First-principles data

| formula | symmetry | system | theory | result |
|---|---|---|---|---|
| CaRuNiSi2 | I-4m2 | on the lattice of CaRuPtSi2 | LAK | density of states within about 0.2 eV of the Fermi level 0.434 states/eV per atom |
| Mg₂Hg₃Zn₃Te₈ | P3m1, trigonal | - | r²SCAN | lowest optical phonon at the zone centre (negative if imaginary) 13.93 cm⁻¹; mean lattice thermal conductivity at 300 K 1.480 W/(m K); lattice thermal conductivity across the c axis at 300 K 1.815 W/(m K); mean lattice thermal conductivity at 300 K with a single isotope of each element 1.508 W/(m K) |